Computed values

| Compound | Space group | Case | Theory | Result | observed |
|---|---|---|---|---|---|
| Cu3Rh on Rh(111) with an applied strain of −2% | - | - | RPBE with the computational hydrogen electrode | η(ORR) 1.19 V; hydrogen overpotential 0.24 V | - |
| Pb2PdCl6 | C2/m | - | HSE | computed minimum direct band gap 2.97 eV | - |
| Ba2Ni2CuN2 | Cmce | (010) surface | r²SCAN | surface energy σ 0.59 J/m² | - |
| TaOF2 (110) | Cmmm | - | HSE06, with the vacuum from r2SCAN+rVV10 | ionization energy (HSE06) 6.53 eV; HSE06 electron affinity of the most stable surface 5.40 eV | - |
| Pb2LaF7 | I4 | - | r²SCAN | mass density 7.28 g/cm3; ΔE vs. competing phases 9 meV/atom | - |
| B2 AuZn | Pm-3m | - | r²SCAN | formation enthalpy -0.22 eV/atom | formation enthalpy -46.1 kJ/mol (298 K) |
| LiInF4 | Pbcn | - | r2SCAN+rVV10 | splitting between the top two valence bands at the VBM 0.04 eV; smallest vertical gap to the next band up among states near the conduction band edge 0.80 eV; minimum VB1–VB2 splitting over states near the VBM 0.00 eV; magnitude of the exchange splitting of the conduction band edge 0.00 eV; abs(E_v↑ − E_v↓) 0.00 eV | - |
| TiGa2 | I41/amd | - | r²SCAN | mass density 6.74 g/cm3; ΔE vs. competing phases -25 meV/atom; cohesive energy (E_coh) 3.94 eV/atom; N(E_F) 0.31 per eV per atom | - |